rigid-ion Morse (force field) run on ilmenite magnesium titanium trioxide, -4.5% [0001] uniaxial strain, lateral dimensions fixed finished: strain energy E_s = 19.28 meV per atom, uniaxial stress (tension positive) = -13.44 GPa